Compound  Space group  Method  Remark  Energy relative to the Cmmm structure [meV/atom]
silver antimony telluride  Amm2  RPA@r²SCAN  doubtful: it includes the strain energy of another functional's geometry  8.36
triuranium octoxide  Cmcm  HSE06  doubtful: it includes the strain energy of another functional's geometry  -15.52